orthorhombic Cu2PbGeO4 in I222, no. 23
functional: PBEsol
directionally averaged hole effective mass (harmonic mean): 1.031 m_0

trigonal NbSn2Se3Te3 in P3m1, no. 156
functional: LDA
electronic DOS in a window of about ±0.2 eV centered on the Fermi energy: 0.529 states/eV per atom